Computed values

According to WC, Ge2Te5 (C2/m) (remark: doubtful: it relaxed to a cell whose proportions differ from the given one's by over 8%) has a volume of 29.7 Å³/atom.
At the PBEsol level, Zr₂WNb₂C₅ (R3̄m, No. 166) shows a volume of 11.4 Å³/atom.
At the r2SCAN level, Hf₄WN₄ (I4/m, No. 87) shows a volume of 12.2 Å³/atom.
At the SevenNet-0 (machine-learned potential) level, TiGaF₆ (R3̄, No. 148) shows a volume of 14.3 Å³/atom.
At the r2SCAN+D3(BJ) level, NbTiMoS₆ (P3m1, No. 156) shows a volume of 18.7 Å³/atom.
According to r2SCAN, Ba₂MnB₂O₆ (C2/m, No. 12) (spins alternating (110) planes) has a volume of 12.9 Å³/atom.
According to HSE06, LaFeSi (P4/nmm) (-1.5% biaxial strain in the (100) plane) has a volume of 20.0 Å³/atom.
At the HSE06 level, TlInF₂ (Amm2, No. 38) shows a volume of 23.1 Å³/atom.
According to r2SCAN+SOC, Y₂TiHf₃Ir₆ (Immm, No. 71) has a volume of 17.7 Å³/atom.
According to PBEsol, Ag₁₂CuIn₃ (P4/mmm, No. 123) (-1.2% uniaxial strain along [110]) has a volume of 17.1 Å³/atom.
At the PET-OMat-S (machine-learned potential) level, GeSn6C (R3m) (at 4 GPa) shows a volume of 28.0 Å³/atom.
According to PET-OMat-S (machine-learned potential), KIBr2 (R-3m) has a volume of 51.3 Å³/atom.
At the BEEF-vdW level, Zn₂Hg₃S₂Te₃ (Cm, No. 8) shows a volume of 30.3 Å³/atom.
According to PBEsol, Ti₇Cu (I4/mmm, No. 139) has a volume of 15.8 Å³/atom.
At the MACE-MPA-0 (machine-learned potential) level, TiFe₄Ir (F4̄3m, No. 216) (-2.4% uniaxial strain along [001]) shows a volume of 12.7 Å³/atom.
According to r2SCAN, Cu₂CdGeS₂Te₂ (C2, No. 5) has a volume of 24.1 Å³/atom.